DFT results

Formula, System, Method, Remark, (+2/0) charge transition level above the VBM of Al0.25Ga0.75N [eV]
a Ga dangling bond (backed by three N) with added OH near the interface of SiO2 on the polar faces of Al0.25Ga0.75N, "0.6 Å into the Al0.25Ga0.75N from interface 1, the metal face, (0001), of Al0.25Ga0.75N against SiO2", HSE06, one site in one model; a lower structure may be missing; the passivant also bonds to other atoms; this method missed its lab check, 0.08